## bare TiN(100) slab, reaction Co(CO)3(NO) → O* + C3CoNO3*, 1.16 nm² supercell, gas pressure 10 Pa
transition-state theory on rev-vdW-DF2//r2SCAN+rVV10 results
remark: this method missed its lab check on sticking probabilities; its electronic state is in doubt; other bonds change too; the adsorbed molecule has a nearly broken bond
lg(r_net / s⁻¹) per site, competing pathways excluded, T = 150 °C: 4.3
lg(r_net / s⁻¹) per site, competing pathways excluded, T = 250 °C: 4.2
lg(r_net / s⁻¹) per site, competing pathways excluded, T = 350 °C: 4.2
lg(r_net / s⁻¹) per site, competing pathways excluded, T = 450 °C: 2.7

## bare W(110), reaction [C8H17S]* + Hf(NMe2)4 → NMe2* + [C8H17S]Hf(NMe2)3 (Hf(NMe2)4 = tetrakis(dimethylamido)hafnium) at a full inhibitor layer of 1-octanethiol (bound by OctSH → C8H17S* + ½ H2; 6.1 per nm²), less one molecule per cell,, 1.48 nm² cell, gas at 10 Pa
transition-state theory on optB88-vdW//r2SCAN+rVV10 results
remark: not checked against measurements; an inhibitor lifts off the surface, over an unknown barrier; from a constrained structure, not a true saddle; the final products' energy is unknown; with estimated vibrations
lg(r_net / s⁻¹) per site, competing pathways excluded, T = 150 °C: -75.2
lg(r_net / s⁻¹) per site, competing pathways excluded, T = 250 °C: -62.1
lg(r_net / s⁻¹) per site, competing pathways excluded, T = 350 °C: -53.2

## amorphous HfO2 surface bearing 6.7 OH groups per nm², reaction [C6H6N]* + ZrCl4 → Cl* + [C6H6N]ZrCl3 at a full inhibitor layer of aniline (bound by aniline + OH* → C6H6N* + H2O; 4.2 per nm²), 1.19 nm² supercell, gas pressure 10 Pa
transition-state theory on r2SCAN+rVV10 results
remark: not checked against measurements; one patch of a glass that a learned potential made; with estimated vibrations
lg(r_net / s⁻¹) per site, competing pathways excluded, T = 150 °C: -9.3
lg(r_net / s⁻¹) per site, competing pathways excluded, T = 250 °C: -7.7
lg(r_net / s⁻¹) per site, competing pathways excluded, T = 350 °C: -6.6